Calculated properties

hybrid DFT (HSE06) predicts that tetragonal Cd₂SnGeN₄ (space group I-42m) has a computed minimum direct band gap of 0.75 eV and a computed energy gap including spin-orbit interaction of 0.75 eV.
hybrid DFT (HSE06) predicts that tetragonal LiAgCdSiS₄ (space group I-4) has a computed minimum direct band gap of 3.51 eV.